First-principles data

1. Li₁₆N₈Nb₂O (R3̄), absolute temperature 600 K: r²SCAN grain-interior phonon thermal conductivity parallel to a at 100 nm grain size 2.8 W/mK, lattice thermal conductivity along the b axis within a single 100 nm grain 2.8 W/mK, intragrain lattice thermal conductivity along c for a grain size of 100 nm 2.8 W/mK
2. KNaLaNbO5 (P4/nmm), at 300 K: r²SCAN grain-interior phonon thermal conductivity parallel to a at 100 nm grain size 2.5 W/mK, lattice thermal conductivity along the b axis within a single 100 nm grain 2.5 W/mK, intragrain lattice thermal conductivity along c for a grain size of 100 nm 1.6 W/mK
3. Bi₂GdIO₄ (P4/mmm), absolute temperature 300 K: r²SCAN grain-interior phonon thermal conductivity parallel to a at 100 nm grain size 6.1 W/mK, lattice thermal conductivity along the b axis within a single 100 nm grain 6.1 W/mK, intragrain lattice thermal conductivity along c for a grain size of 100 nm 0.80 W/mK
4. AgF₆KRb (Cm), absolute temperature 300 K: r²SCAN grain-interior phonon thermal conductivity parallel to a at 100 nm grain size 0.84 W/mK, lattice thermal conductivity along the b axis within a single 100 nm grain 0.90 W/mK, intragrain lattice thermal conductivity along c for a grain size of 100 nm 0.64 W/mK
5. CrMg₂N₄Sr (Pmn2₁), absolute temperature 300 K: r²SCAN grain-interior phonon thermal conductivity parallel to a at 100 nm grain size 5.3 W/mK, lattice thermal conductivity along the b axis within a single 100 nm grain 2.9 W/mK, intragrain lattice thermal conductivity along c for a grain size of 100 nm 4.3 W/mK
6. HfSe₂ (R3̄m), absolute temperature 600 K: r2SCAN+rVV10 grain-interior phonon thermal conductivity parallel to a at 100 nm grain size 3.5 W/mK, lattice thermal conductivity along the b axis within a single 100 nm grain 3.5 W/mK, intragrain lattice thermal conductivity along c for a grain size of 100 nm 0.64 W/mK
7. BrClCr₂Te₂ (Pmm2), absolute temperature 300 K: r2SCAN+rVV10 (remark: metallic, and in good metals electrons carry most of the heat; the lattice part leaves out scattering by electrons, so may be too high) grain-interior phonon thermal conductivity parallel to a at 100 nm grain size 8.7 W/mK, lattice thermal conductivity along the b axis within a single 100 nm grain 4.1 W/mK, intragrain lattice thermal conductivity along c for a grain size of 100 nm 0.54 W/mK
8. Ca₂O₄Si (P2₁/c), absolute temperature 300 K: r²SCAN grain-interior phonon thermal conductivity parallel to a at 100 nm grain size 3.3 W/mK, lattice thermal conductivity along the b axis within a single 100 nm grain 2.8 W/mK, intragrain lattice thermal conductivity along c for a grain size of 100 nm 3.1 W/mK
9. Al₂Cu₂SeTe₃ (C2), absolute temperature 300 K: r2SCAN+rVV10 grain-interior phonon thermal conductivity parallel to a at 100 nm grain size 3.5 W/mK, lattice thermal conductivity along the b axis within a single 100 nm grain 3.6 W/mK, intragrain lattice thermal conductivity along c for a grain size of 100 nm 3.7 W/mK
10. Ba3Al10TiO20 (C2/m), at 600 K: r²SCAN grain-interior phonon thermal conductivity parallel to a at 100 nm grain size 2.2 W/mK, lattice thermal conductivity along the b axis within a single 100 nm grain 2.0 W/mK, intragrain lattice thermal conductivity along c for a grain size of 100 nm 2.5 W/mK
11. Mn₂O₆Sr₃ (I4/mmm), absolute temperature 300 K: r2SCAN+U grain-interior phonon thermal conductivity parallel to a at 100 nm grain size 5.0 W/mK, lattice thermal conductivity along the b axis within a single 100 nm grain 5.0 W/mK, intragrain lattice thermal conductivity along c for a grain size of 100 nm 2.5 W/mK
12. Zr2N2S (P63/mmc), at 300 K: r²SCAN grain-interior phonon thermal conductivity parallel to a at 100 nm grain size 14 W/mK, lattice thermal conductivity along the b axis within a single 100 nm grain 14 W/mK, intragrain lattice thermal conductivity along c for a grain size of 100 nm 6.0 W/mK